Calculated properties

Compound  Space group  System  Functional  Result
NbZrSi2As2  P4mm  neutral interstitial Si (Si_i), 24-atom cell  PBEsol  density of states within about 0.4 eV of the Fermi energy 0.321 states/eV per atom
intermetallic Fe2CoPd3  P4/mmm  -  BLYP+SOC  net magnetization 1.45 Bohr magnetons per atom